Simulation summary

[transition-state theory on r2SCAN+rVV10] β-Si3N4(0001) with 6.0 OH and 6.0 NH per nm², reaction Ru(tmm)(CO)3 → Ru(tmm)(CO)2* + CO (Ru(tmm)(CO)3 = tricarbonyl(trimethylenemethane)ruthenium), 1.50 nm² cell, gas at 10 Pa (remark: this method missed its lab check on sticking probabilities; the slab has a lower form; with estimated vibrations): lg(r_net / s⁻¹) per site, competing pathways excluded, T = 150 °C = -14.3, lg(r_net / s⁻¹) per site, competing pathways excluded, T = 250 °C = -11.6, lg(r_net / s⁻¹) per site, competing pathways excluded, T = 350 °C = -9.8, lg(r_net / s⁻¹) per site, competing pathways excluded, T = 450 °C = -8.4
[transition-state theory on rev-vdW-DF2//r2SCAN+rVV10] methylated amorphous SiO2 as a model for SiOCH, with 2.8 Si–CH3 nm⁻² and 1.4 OH nm⁻², reaction O-[C3H9Si]* + SiH2I2 → O-SiH2I* + [C3H9Si]I at a full inhibitor layer of (dimethylamino)trimethylsilane (bound by SiMe3(NMe2) + H* → SiC3H9* + C2H7N; 0.7 per nm²), 1.45 nm² periodic slab, gas held at 10 Pa (remark: not checked against measurements; one patch of a glass that a learned potential made; the slab may have a lower form; with estimated vibrations): lg(r_net / s⁻¹) per site, competing pathways excluded, T = 250 °C = -18.4, lg(r_net / s⁻¹) per site, competing pathways excluded, T = 400 °C = -14.6, lg(r_net / s⁻¹) per site, competing pathways excluded, T = 550 °C = -12.1
[transition-state theory on ωB97M-V//r2SCAN+rVV10] a-Al2O3 slab with 7.2 surface OH per nm², reaction O-H* + InMe3 → O-InMe2* + CH4 (InMe3 = trimethylindium), 1.11 nm² periodic slab, gas held at 10 Pa (remark: r2SCAN+rVV10 missed its lab check on sticking probabilities; includes a surface proton's move; one patch of a glass that a learned potential made; the slab has a lower form; with estimated vibrations): lg(r_net / s⁻¹) per site, competing pathways excluded, T = 150 °C = 4.3, lg(r_net / s⁻¹) per site, competing pathways excluded, T = 250 °C = 4.3, lg(r_net / s⁻¹) per site, competing pathways excluded, T = 350 °C = 4.2, lg(r_net / s⁻¹) per site, competing pathways excluded, T = 450 °C = 4.0
[transition-state theory on optB88-vdW//r2SCAN+rVV10] pristine TiN(100), reaction AcOH → OAc* + H* (by O-H scission, with the H going to the surface's N; AcOH = acetic acid), 1.16 nm² periodic slab, gas held at 10 Pa (remark: r2SCAN+rVV10 missed its lab check on sticking probabilities; its electronic state is in doubt; the product can fall back, so it assumes a further step that takes 1 s; the saddle may be that of another motion): lg(r_net / s⁻¹) per site, competing pathways excluded, T = 150 °C = 4.5, lg(r_net / s⁻¹) per site, competing pathways excluded, T = 250 °C = 2.6, lg(r_net / s⁻¹) per site, competing pathways excluded, T = 350 °C = 0.1, lg(r_net / s⁻¹) per site, competing pathways excluded, T = 450 °C = -1.7
[transition-state theory on rev-vdW-DF2//r2SCAN+rVV10] bare (110) face of tungsten, reaction triazole → C2H2N3* + H* (by C-H scission; triazole = 1,2,4-triazole), 1.13 nm² periodic slab, gas held at 10 Pa (remark: this method missed its lab check on sticking probabilities; a higher saddle may lie on the way; an upper limit; no saddle was found): lg(r_net / s⁻¹) per site, competing pathways excluded, T = 150 °C = 4.5, lg(r_net / s⁻¹) per site, competing pathways excluded, T = 250 °C = 4.4, lg(r_net / s⁻¹) per site, competing pathways excluded, T = 350 °C = 4.4, lg(r_net / s⁻¹) per site, competing pathways excluded, T = 450 °C = 4.4
[transition-state theory on optB88-vdW//r2SCAN+rVV10] a-HfO2 slab with 6.7 surface OH per nm², reaction O-H* + HfCl4 → O-HfCl3* + HCl at a full inhibitor layer of aniline (bound by aniline + OH* → C6H6N* + H2O; 4.2 per nm²), 1.19 nm² periodic slab, gas held at 10 Pa (remark: not checked against measurements; one patch of a glass that a learned potential made; with estimated vibrations): lg(r_net / s⁻¹) per site, competing pathways excluded, T = 150 °C = -8.4, lg(r_net / s⁻¹) per site, competing pathways excluded, T = 250 °C = -7.2, lg(r_net / s⁻¹) per site, competing pathways excluded, T = 350 °C = -6.4
[transition-state theory on optB88-vdW//r2SCAN+rVV10] bare (111) face of copper, reaction HfCp(NMe2)3 → Hf(C5H5)(NMe2)2* + NMe2* (HfCp(NMe2)3 = (cyclopentadienyl)tris(dimethylamido)hafnium) at a full inhibitor layer of 1,3-dimethylimidazol-2-ylidene (bound by IMe → C5H7N2* + ½ H2; 3.4 per nm²), 1.48 nm² periodic slab, gas held at 10 Pa (remark: not checked against measurements; a surface atom is drawn up, over an unknown barrier; from a constrained structure, not a true saddle; the final products' energy is unknown; with estimated vibrations): lg(r_net / s⁻¹) per site, competing pathways excluded, T = 150 °C = -31.5, lg(r_net / s⁻¹) per site, competing pathways excluded, T = 250 °C = -26.5, lg(r_net / s⁻¹) per site, competing pathways excluded, T = 350 °C = -23.1
[transition-state theory on r2SCAN+rVV10] bare Co(0001), reaction MoO2Cl2 → MoOCl2* + O*, 0.84 nm² cell, gas at 10 Pa (remark: this method missed its lab check on sticking probabilities; the product can fall back, so it assumes a further step that takes 1 s; the product is barely a minimum; with estimated vibrations): lg(r_net / s⁻¹) per site, competing pathways excluded, T = 150 °C = -8.8, lg(r_net / s⁻¹) per site, competing pathways excluded, T = 250 °C = -7.1, lg(r_net / s⁻¹) per site, competing pathways excluded, T = 350 °C = -5.9, lg(r_net / s⁻¹) per site, competing pathways excluded, T = 450 °C = -5.1
[transition-state theory on r2SCAN+rVV10] amorphous MoO3 with 4.1 × 10¹⁴ OH/cm² (model of Mo native oxide), reaction [C4H9O3P]H* + HfCl4 → [C4H9O3P]HfCl3* + HCl at a full inhibitor layer of butylphosphonic acid (bound by BuPO3H2 + OH* → PC4H10O3* + H2O; 3.4 per nm²), less one molecule per cell,, 1.46 nm² periodic slab, gas held at 10 Pa (remark: not checked against measurements; a structure isn't fully relaxed; from a constrained structure, not a true saddle; one patch of a glass that a learned potential made; the reference layer relaxed to a lower form; with estimated vibrations): lg(r_net / s⁻¹) per site, competing pathways excluded, T = 150 °C = 4.1, lg(r_net / s⁻¹) per site, competing pathways excluded, T = 250 °C = 4.1, lg(r_net / s⁻¹) per site, competing pathways excluded, T = 350 °C = 4.1
[transition-state theory on rev-vdW-DF2//r2SCAN+rVV10] bare Ru(0001), reaction Ti(NMe2)4 → C8H23N4Ti* + H* (by C-H scission; Ti(NMe2)4 = tetrakis(dimethylamido)titanium) at a full inhibitor layer of acetylacetone (enol) (bound by Hacac → C5H7O2* + ½ H2; 2.5 per nm²), 1.57 nm² cell, gas at 10 Pa (remark: not checked against measurements; a product has no bond to the surface, and might desorb; assumes that the H is carried off; the inhibitors move aside, over an unknown barrier; with estimated vibrations): lg(r_net / s⁻¹) per site, competing pathways excluded, T = 150 °C = -15.5, lg(r_net / s⁻¹) per site, competing pathways excluded, T = 250 °C = -13.9, lg(r_net / s⁻¹) per site, competing pathways excluded, T = 350 °C = -12.7
[transition-state theory on ωB97M-V//r2SCAN+rVV10] hydroxylated m-ZrO2(-111) with 4.5 × 10¹⁴ bridging OH/cm², reaction O-H* + Ru(tmm)(CO)3 → O-Ru(CO)3(tmm·H)* (Ru(tmm)(CO)3 = tricarbonyl(trimethylenemethane)ruthenium) at a full inhibitor layer of 3-hexyne (bound by hexyne + H* → C6H11*; 3.0 per nm²), 1.33 nm² periodic slab, gas held at 10 Pa (remark: not checked against measurements; a higher saddle may lie on the way; the product can fall back, so it assumes a further step that takes 1 s; with estimated vibrations): lg(r_net / s⁻¹) per site, competing pathways excluded, T = 150 °C = -42.9, lg(r_net / s⁻¹) per site, competing pathways excluded, T = 250 °C = -37.3, lg(r_net / s⁻¹) per site, competing pathways excluded, T = 350 °C = -33.5
[transition-state theory on r2SCAN+rVV10] a-TiO2 slab with 4.1 surface OH per nm², reaction O-H* + Ru(EtCp)2 → O-Ru(EtCp)* + EtCpH (Ru(EtCp)2 = bis(ethylcyclopentadienyl)ruthenium), 1.46 nm² periodic slab, gas held at 10 Pa (remark: this method missed its lab check on sticking probabilities; one patch of a glass that a learned potential made): lg(r_net / s⁻¹) per site, competing pathways excluded, T = 150 °C = -10.0, lg(r_net / s⁻¹) per site, competing pathways excluded, T = 250 °C = -7.2, lg(r_net / s⁻¹) per site, competing pathways excluded, T = 350 °C = -5.7, lg(r_net / s⁻¹) per site, competing pathways excluded, T = 450 °C = -5.0